DFT results

vdW-DF2 gives the (11-20) surface of Ni2CuAl2 (space group P3m1) (7.9 Å film) a work function φ of 4.46 eV. r²SCAN gives the (10-10) surface plane of LaNi₃Si₂ (space group No. 194) (10.2 Å thick film) a work function φ of 4.39 eV. vdW-DF3-opt1 gives the (100) surface of HfVGe (space group P4/nmm) (3.7 Å film) a work function φ of 4.11 eV. r2SCAN+D3(BJ) gives the (001) surface plane of V₅Se₂S₂ (space group No. 12) (12.9 Å thick film) a work function φ of 3.73 eV. HSE gives the (110) surface plane of Fe₄CoSi (space group No. 123) (7.9 Å thick film) a work function φ of 4.65 eV. HISS gives a (001) film of Hf2IrPd (about 9 Å thick (on the ordered crystal's own axes)) a work function φ of 4.16 eV. HSE12s gives the (100) surface plane of Ca₂Cu₂Ga (space group No. 15) (13.7 Å thick film) a work function φ of 2.47 eV. EV93 predicts that the (110) surface plane of VMn₂Zn (space group No. 123) (6.2 Å thick film) (remark: doubtful) has a work function φ of 4.36 eV.